Computed values

N-doped amorphous Ga-Zn-O (one N_O, Ga:Zn = 1:2), O site with Ga–O = 1.77 Å and Zn–O = 1.90, 1.96 Å before defect formation by HSE06 (relaxed in HSE06) (remark: a learned potential made the glass; not checked against measurements, and a related check on crystals missed; one site in one model) => effective Hubbard correlation energy U of the defect 0.11 eV
amorphous In-Ga-Zn-O (In:Ga:Zn = 1:1:4), O atom (neighbours Ga at 1.87 Å (which has 4 O), Ga at 1.91 Å (5 O), Zn at 2.02 Å (4 O)), sample 6, generated by quenching, no defect introduced, smeared by 1 eV, energy axis anchored to the peak position measured for ZnO by r²SCAN with a full core hole (remark: such values missed their lab check; a learned potential made the glass) => rising-edge energy at 0.25 Mb in the O K-edge absorption spectrum 532.57 eV, centre of gravity of the oxygen K-edge X-ray absorption spectrum over 528–548 eV 538.50 eV, energy position of peak 1 of 2 in the O K-edge X-ray absorption near-edge structure 534.9 eV, position of the 2nd of 2 oxygen K-edge absorption peaks 540.8 eV
4H-SiC, Si vacancy defect complexed with vanadium on the Si site, energetically preferred configuration in each charge state by HSE06 (remark: the spin is unsure; not checked against measurements) => Fermi level above EV at which the stable charge state changes between -2 and -3, for a hydrostatic volume change of -1.5% 2.722 eV, Fermi level above EV at which the stable charge state changes between -2 and -3, for a hydrostatic volume change of +1.5% 2.611 eV, (-2/-3) charge transition level above the VBM at -2% biaxial strain in the (001) plane 2.724 eV, (-2/-3) charge transition level above the VBM at +2% biaxial strain in the (001) plane 2.447 eV, ε(-2/-3) − E_VBM for the lowest-energy orientation under [100] uniaxial stress at -1% strain 2.633 eV, ε(-2/-3) − E_VBM for the lowest-energy orientation under [100] uniaxial stress at +1% strain 2.598 eV
GaAs, Zn_Ga-O_As complex, energetically preferred configuration in each charge state by DD-r²SCAN => lowest principal elastic dipole moment at charge 0 (positive sign: defect expands the lattice) -10.8 eV, P2 (q = 0), elastic dipole tensor eigenvalue with P1 ≤ P2 ≤ P3 (positive for expansion) -10.8 eV, largest principal value of the elastic dipole tensor in charge state 0 (positive for lattice expansion) -2.1 eV
aminated monoclinic HfO2(001), with 3.8 bridging NH2 and 3.8 bridging OH per nm², then modified (added HF: 5.7 per nm²), recoil ejection of F from the surface, 8.616 eV primary knock-on atom F, 2.32 Å deeper than the outermost atom, 1 F–Hf bond to the slab, directed along the normal toward vacuum, 1.06 nm² cell, 0 K, one simulation by r²SCAN molecular dynamics (remark: the fragment may still share charge with the slab where its flight was stopped) => force on F at 5.87 fs (positive back toward the surface) 2.48 eV/Å, force on F at 12.2 fs (positive back toward the surface) 2.00 eV/Å, force on F at 17.88 fs (positive back toward the surface) 1.22 eV/Å, force on F at 25.07 fs (positive back toward the surface) 0.81 eV/Å, force on F at 31.29 fs (positive back toward the surface) 0.71 eV/Å, force on F at 39.08 fs (positive back toward the surface) 0.76 eV/Å
HN(CH3)2 on clean Ru(10-10), coverage 1.09 × 10¹⁴ cm⁻², molecular state by rev-vdW-DF2 => shortest N_ads–Ru_surf bond distance 2.20 Å
Ge/Rh(100) (single adatom) by RPBE (remark: not checked against measurements) => atomic adsorption energy with respect to the isolated atom (negative means binding) -5.181 eV
HCO adsorbed on Mo(110) precovered with 4.5 N(CH3)2 per nm², 1.12 nm² cell by RPBE//rev-vdW-DF2 (remark: the same calculation in rev-vdW-DF2 missed its lab check on clean surfaces) => E_f [CH₄(g)/H₂O(g)/H₂(g) reference] 1.74 eV, weakening of adsorption relative to the clean surface (positive if weaker) 0.78 eV
β-Si₃N₄(0001) with 6.0 OH/nm² and 6.0 NH/nm², band of the O-H stretch of hydrogen-bonded OH bonded to Si (4 modes per cell) at the reacting site before the step O-H* + Hf(NMe2)4 → O-Hf(NMe2)3* + HNMe2, 1.5 nm² supercell by r²SCAN+rVV10 (remark: such values missed their lab check in r2SCAN+rVV10) => ν̃_harm of the band's lowest-wavenumber component 3605 cm^-1, highest harmonic frequency in the band 3616 cm^-1
germanium interstitial in amorphous Ta₅₀Si₂₀N₃₀, relaxation started from the biggest holes in the network, averaged over sites by r²SCAN (remark: not checked against measurements; a learned potential made the glass; the glass settled further at some sites) => heat of solution relative to bulk Ge 0.89 eV
short-circuited W(110)/HfO₂(001)/W(110) capacitor with a polar Pca2_1 film, 8 cation planes thick, electrodes of bcc tungsten strained to match the film, sharp single-domain model, polarization counted from cubic fluorite, 1/2 O removed and 1/2 N added for every outermost cation at the top interface, polarized toward the top interface by LDA on r²SCAN+rVV10 geometries (remark: not checked against measurements) => out-of-plane electric field E_film (negative if opposed to the polarization P) -1.6 MV/cm
vapor-phase protonolysis of Ta(N(CH₃)₂)5 with H₂O₂, yielding Ta(N(CH₃)₂)4(OOH) + HN(CH₃)₂ by ωB97X-D3(BJ) => reaction entropy change ΔS at 298 K and a pressure of 1 bar 17.4 J/(mol K), ZPE correction to ΔH_rxn 3.5 kJ mol⁻¹
amorphous In-Ga oxide (In:Ga = 1:2), In atom (with a share of the trapped electrons; neighbours O at 2.09, 2.17, 2.17, 2.23 and 2.35 Å; nearest metal Ga at 2.73 Å; 4.86 Å from the defect) at interstitial H (charge -1; as a hydroxyl; nearest metals Ga at 2.4 Å, Ga at 2.5 Å, Ga at 2.5 Å, In at 2.9 Å and Ga at 3.2 Å) by r²SCAN (remark: such values missed their lab check, which had only other elements; a learned potential made the glass; metals trap two of the electrons, and in HSE06 such forms are almost never as stable as charge +1) => ¹¹⁵In nuclear quadrupole coupling constant (C_Q) -99 MHz, EFG asymmetry parameter η 0.35
gas-phase reaction Hf(MeCp)2(CH3)2 + SiH3OSiOSiH3 → Hf(Si(CH3)(OSiH3)2)(MeCp)2(CH3), second reactant: a molecular model of a twofold Si, which is a silylene; surface modeled: silica by PBE0-D3(BJ)//ωB97X-D3(BJ) (remark: not checked against measurements) => enthalpy of activation at 298 K (singlet pathway, from separated reactants) -26.6 kJ mol⁻¹
amorphous In-Ga-Zn oxide (In:Ga:Zn = 2:1:3), O atom (bonded to 2 In, 1 Ga and 1 Zn; 2.81 Å from the defect) at interstitial H (charge -1; as a hydroxyl; nearest metals Zn at 2.4 Å, Ga at 2.4 Å, Zn at 2.4 Å, Zn at 2.7 Å and Ga at 3.1 Å) by HSE06 on r²SCAN geometries (remark: such values missed their lab check; a learned potential made the glass; it may ionize in a larger cell; metals trap two of the electrons, and in HSE06 such forms are almost never as stable as charge +1) => NQCC C_Q for ¹⁷O 3.61 MHz
zircon-type HfSiO₄, Ti_Hf-B_Si complex, energetically preferred configuration in each charge state by HSE06 (remark: the pair may not be bound; the supercell may bias an open shell's anisotropy; not checked against measurements) => minimum eigenvalue of the elastic dipole tensor P(q = -3), electron chemical potential at the VBM (positive for a defect that expands the host) 0.7 eV, middle eigenvalue of the elastic dipole tensor, charge state -3, EF at the valence band maximum (positive for lattice expansion) 1.7 eV, maximum principal elastic dipole, charge -3, EF − E_VBM = 0 (positive for expansion) 6.1 eV
Ti/Ag(111) (single adatom, B step, triangular microfacet) by transition-state theory on PBEsol with r²SCAN+rVV10's prefactor (remark: the same calculation in r2SCAN+rVV10 missed its lab check on barriers; the adatom is metastable, as it's lower once it enters or rearranges the surface) => hopping rate per path for step descent at 25 °C 2.0 s⁻¹, hopping rate per path for step descent at 100 °C 520 s⁻¹, hopping rate per path for step descent at 250 °C 290000 s⁻¹, hopping rate per path for step descent at 400 °C 9.6e+06 s⁻¹
α-quartz GeO2 in P3121, Al on Ge's site next to Si on Ge's site, charge -1, C1 symmetry, local vibrational mode: the 7th highest of 11, in a phonon gap by r²SCAN (remark: its lab check passed, but had no case like this; may lie within the host's longitudinal optical band) => vibrational frequency in the harmonic approximation 629 cm^-1
aqueous conversion of [Cr(SO4)(OH)(H2O)4] (octahedral, quartet, ligand bound by 1 sulfuryl O) to [Cr(SO4)(OH)(H2O)3] (octahedral, quartet, ligand bound by 2 sulfuryl O), balanced by liquid water; ligand, in any protonation state: sulfate by ωB97M-V/SMD//B3LYP-D4 with no outer waters (remark: not checked against measurements) => standard ΔG at 25 °C 10.0 kJ mol⁻¹
GaN, B_N, defect charge -1, spin moment 1 μB, scattering by free carriers excluded, direction-averaged by PBEsol (partly with r²SCAN force constants) + T-matrix and Boltzmann transport (remark: the same calculation in r2SCAN missed its lab check on dopants that give free carriers; the defect's scattering is probably a little low; leaves out scattering by the defect's spin or reorientation; the change in the bonds probably reaches beyond the atoms calculated; from a small supercell, whose images affect the defect strongly) => defect density required to reduce the lattice thermal conductivity by 10% at room temperature 5.9e+18 cm^-3, defect density required to reduce the lattice thermal conductivity by 50% at room temperature 7.2e+19 cm^-3
Si0.5Ge0.5(100)-(2×1), with one Cl on each dimer atom, one impact of a neutral 25 eV Xe atom, incident along the normal, aimed at a point 0.1 Å from the highest Si atom, on a line that passes 0.64 Å from Cl 1.9 Å above the top and 0.10 Å from Si at the top, slab at 0 K by r²SCAN molecular dynamics (remark: not checked against measurements; one trajectory, not a mean) => number of original slab bonds still broken between the remaining atoms after relaxation 6, number of bonds formed in the slab between the remaining atoms after relaxation 6
gas-phase ligand exchange W((CH3)3CN)2(N(CH3)2)2 + BH3 → WH((CH3)3CN)2(N(CH3)2) + BH2N(CH3)2 by PBE0-D3(BJ)//ωB97X-D3(BJ) (remark: not checked against measurements) => TS enthalpy at 298 K relative to separated reactants (singlet pathway, step 2 of 2) -101.2 kJ mol⁻¹
alpha-cristobalite SiO₂ (101) surface carrying 4.9 × 10¹⁴ single silanols/cm², band of the antisymmetric C-H stretch of CH3 bonded to Si (6 modes per cell) at the reacting site after the step O-H* + SiMe3(NMe2) → O-SiMe3* + HNMe2, 1.6 nm² supercell by r²SCAN+rVV10 (remark: such values missed their lab check in r2SCAN+rVV10; the product may have lower forms) => intensity-weighted average harmonic wavenumber 3097 cm^-1, band position with Morse anharmonic correction 2970 cm^-1, harmonic band position after H → D exchange 2290 cm^-1
OH⁻-mediated Si–N bond breaking with N(CH₃)₄⁺ participation in the SiCN model compound Si(CH₂SiH₃)(OH)₂-NHSiH₃ in water, microsolvated by 3 additional H2O, c(preassociated etchant) = 1 mol/L, associative path by ωB97M-V/C-PCM//B3LYP-D4 (remark: this method missed its lab check) => ΔG(separated reactants → product complex) at 25 °C -44.6 kJ mol⁻¹